interstitial B at the metastable form of the coincidence interface of Al-terminated θ-CuAl2(001) with N-terminated WC-type TaN(0001), one solute atom per 1.08 nm², matched at 3:15 surface cells, rotated by 15°, TaN strained by 0.1% and -3.7% by r2SCAN (remark: not checked against measurements; an idealized interface, with no sites tried inside the TaN; the clean interface may be only metastable; a lower structure may exist; the fracture surfaces are metastable; the conductor would break within itself first) -> free-surface segregation energy from an interstitial site in bulk CuAl2 (negative if bound), solute on the TaN fracture surface -2.96 eV